Computed values

crystal  case  functional  remark  result
O-deficient site (V_O) with added N close to the a-HfO2/a-InGaZn4O7 interface  in the amorphous InGaZn4O7, 2.7 Å away from interface 1  HISS  one site in one model; includes a wider rearrangement of the stack; a lower state of another sort isn't counted; a lower structure may be missing; the passivant doesn't stay bonded at the defect; an unsure charge correction; its depth differs with its charge; not checked against measurements  binding energy Eb referenced to an isolated N atom, positive for a bound state, for the Fermi level at the valence band maximum of amorphous InGaZn4O7 10.48 eV; detachment energy of nitrogen as a free atom when the Fermi level lies at midgap of amorphous InGaZn4O7 5.38 eV
oxygen vacancy with incorporated nitrogen near the interface of amorphous SiO2 on amorphous InGaZnO4, model 2  in the amorphous InGaZnO4, 1.2 Å away from interface 1  DFT-HSE06  one site in one model; the defect moves or rebonds away from this site; a nearby site is lower; a lower state of another sort isn't counted; a lower structure may be missing; its depth differs with its charge; not checked against measurements  detachment energy of nitrogen as a free atom, with the charge state staying at +2 1.53 eV